| formula | space group | method | E_form [eV/atom] |
|---|---|---|---|
| AgBa5Ga2 | I4/mcm | r2SCAN | -0.29 |
| C10H9ClCuN2O5 | C2/m | r²SCAN+rVV10 | -0.13 |
| InN2PTi4 | P-6m2 | r2SCAN | -1.39 |
| Nb12InSn3 | Pmmm | r2SCAN | -0.18 |
| Ti2FePt2CuAl2 | P-4m2 | r2SCAN | -0.77 |
| Mg2O5S | C2/m | r2SCAN | -2.29 |
| CrFeMo | Imma | r2SCAN | 0.24 |
| Ce2N6Nd3Pr | C2/m | r2SCAN | -1.63 |